- (100)-oriented Dy2Mo2O7 surface in I4_1/a, terminated by half a plane of O over half a plane of DyMo, half a plane of O and DyMoO3, from the bulk band edges: r2SCAN+U (remark: 4f levels left out) CBM depth below vacuum 3.4 eV
- Mg2SiO4 in Cmc2_1, hydrogen interstitial (H_i), growth conditions giving the lowest defect formation energy: r2SCAN with HSE06 band edges formation energy for EF in the middle of the band gap 1.68 eV
- wurtz-stannite Ag2CdSiS4, phosphorus at the silicon position (PSi), growth conditions giving the lowest defect formation energy: r2SCAN with HSE06 band edges (remark: further charges may be stable) formation energy for EF in the middle of the band gap 0.67 eV
- SrPd3O4 in Pm-3n, (110) surface, ending in half a plane of SrO2 over Pd: r2SCAN meta-GGA surface energy γ 1.7 J/m^2
- monoclinic HfO2, vacancy–lutetium defect pair (VO–LuHf): HSE06 hybrid DFT (remark: at or just beyond a band edge in HSE06) charge-state transition level (3-/2-) referenced to the VBM 5.79 eV, charge-state transition level (3-/2-) under the CBM -0.10 eV
- (103)-oriented CaCo2Ge2 surface in I4/mmm, terminated by Co over Ge: r2SCAN meta-GGA local moment on the cobalt atoms nearest the surface 1.47 μ_B
- Lu2Cu2O5 in Pna21, (110) surface, ending in CuO over half a plane of Lu, O and Lu: r2SCAN meta-GGA surface energy γ 1.2 J/m^2
- trirutile MgTa2O6, chromium at the magnesium position (CrMg): r2SCAN with HSE06 band edges number of unpaired electrons in the +4 charge state 0.00, number of unpaired electrons in the +3 charge state 1, number of unpaired electrons in the +2 charge state 2, number of unpaired electrons in the +1 charge state 3, number of unpaired electrons in the 0 charge state 4
- BiRhSe in P2_13, bismuth vacancy defect (VBi): r2SCAN with HSE06 band edges charge-state transition level (+/2+) referenced to the VBM 0.06 eV, charge-state transition level (+/2+) under the CBM 0.65 eV, charge-state transition level (0/+) referenced to the VBM 0.46 eV, charge-state transition level (0/+) under the CBM 0.24 eV
- Rb2TbScTe4 in P2/m, tellurium vacancy defect (VTe), 2n position, fractional coordinates 0.28, 0.5, 0.31: r2SCAN+rVV10 with HSE06 band edges (remark: further charges may be stable) FWHM at 300 K of the luminescence from hole capture by a centre of charge +1 0.40 eV
- ordered Cd0.75Zn0.25O in Pmn2_1, antisite cadmium on the zinc sublattice (CdZn), growth conditions giving the lowest defect formation energy: r2SCAN with HSE06 band edges formation energy (charge 0, Fermi level at VBM) 0.38 eV
- ordered Cd0.5Zn0.5Se in Pmn2_1, aluminum at the zinc position (AlZn), growth conditions giving the lowest defect formation energy: r2SCAN+rVV10 with HSE06 band edges formation energy (charge +1, Fermi level at VBM) -1.25 eV, formation energy (charge 0, Fermi level at VBM) 0.58 eV